DFT results

intermetallic ScMgAu$_{2}$ [No. 123] | PET-OMat-S (machine-learned potential) | shear modulus (Hill average) 30.55 GPa | Young's modulus (Hill average) 81.80 GPa | elastic constant C11 107.7 GPa | elastic constant C12 68.46 GPa | elastic constant C13 74.94 GPa | elastic constant C33 110.6 GPa
Au$_{2}$CdPbS$_{2}$Se$_{2}$ [No. 42] | DFT (PBEsol) | formation energy -0.13 eV per atom
silver manganese oxide AgMnO$_{2}$ [No. 12], (100) plane strained biaxially by -2% | HSE06 hybrid DFT (remark: not the ground state; without LO-TO splitting) | highest zone-center phonon 675 cm⁻¹
cubic Laves phase LaMg$_{2}$ | optPBE-vdW | calculated band gap 0.00 eV; vs experiment: band gap = 0 eV (C15, a metal, no gap)
lanthanum nickel germanide LaNiGe$_{3}$ [No. 107] | DFT (PBEsol) (remark: without LO-TO splitting) | highest zone-center phonon 257 cm⁻¹
Ta2Se [P4/nmm] | rev-vdW-DF2 | formation energy -0.45 eV per atom
ordered Sc$_{0.6}$Al$_{0.4}$N [No. 139] | DFT (PBEsol) | formation energy -1.67 eV per atom
lanthanum copper germanide La$_{2}$CuGe [No. 225] | DFT-LDA | density of states within about 0.2 eV of the Fermi level 0.834 states/eV per atom | mean Fermi velocity 3.128 10⁵ m/s
Ca4N2ClI [R-3m] | SevenNet-l3i5 (machine-learned potential) | elastic constant C44 23.37 GPa | Poisson's ratio (Hill average) 0.279 | longitudinal speed of sound in a polycrystal 5.237 km/s | transverse speed of sound in a polycrystal 2.898 km/s | elastic Debye temperature 346.9 K
potassium sodium barium bromide KNaBa$_{2}$Br$_{6}$ [No. 146], (0001) plane strained biaxially by -1.5% | GW (G₀W₀@r2SCAN) | calculated smallest direct gap 7.213 eV
FeGe2 [I4/mcm], -0.8% uniaxial strain along [001] | DFT-LDA | volume 13.4 Å³ per atom
Cd3Zn2Se3STe [Cm] | Stillinger-Weber (force field) | transverse speed of sound in a polycrystal 2.343 km/s | elastic Debye temperature 262.1 K
silver vanadium telluride Ag$_{3}$VTe$_{4}$ [No. 215] | DFT-LDA | calculated smallest direct gap 0.785 eV
ordered Mg$_{0.4}$Zn$_{0.6}$O [No. 119], (001) plane strained biaxially by -2% | PET-OMat-S+D3(BJ) (machine-learned potential) | mean lattice thermal conductivity at 300 K 28.84 W/(m K) | lattice thermal conductivity across the c axis at 300 K 34.10 W/(m K) | mean lattice thermal conductivity at 300 K with a single isotope of each element 31.01 W/(m K)
AsITe [No. 186] | rVV10 (remark: without LO-TO splitting) | highest zone-center phonon 206 cm⁻¹
Hf2TiS3Se2Te [Cm] | optB88-vdW | density of states within about 0.4 eV of the Fermi level 0.314 states/eV per atom
AsHfPTi [No. 187] | r2SCAN meta-GGA | density of states within about 0.2 eV of the Fermi level 0.305 states/eV per atom
Ba3SrAsSe2I [Pm] | WC | calculated band gap 0.36 eV
CuI [C2/m] | rVV10 | calculated band gap 1.56 eV; vs experiment: CuI (γ, F-43m): band gap = 3.1 eV (direct)
CGeSi$_{6}$Sn$_{4}$ [No. 5], (001) plane strained biaxially by +2.4% | optB88-vdW | density of states within about 0.4 eV of the Fermi level 0.151 states/eV per atom
hafnium zirconium niobium telluride HfZrNbTe$_{6}$ [No. 156] | PBEsol+DMFT | largest lasting moment of a d shell in the paramagnet 0.324 μB | largest instantaneous moment of a d shell 1.803 μB | mass enhancement of the quasiparticles 1.148
NaCrTiS4 [Cm], at 5 GPa | MACE-MPA-0 (machine-learned potential) | volume 18.6 Å³ per atom
Ag$_{2}$GaInSeTe$_{3}$ [No. 1] | HSE06 hybrid DFT | mean distance from Ga to its 4 nearest neighbours 2.590 Å
TaSiP [P4/nmm] | r2SCAN meta-GGA | lattice constant a 3.425 Å | lattice constant c 7.714 Å | density 8.808 g/cm³ | mean distance to the nearest neighbour 2.551 Å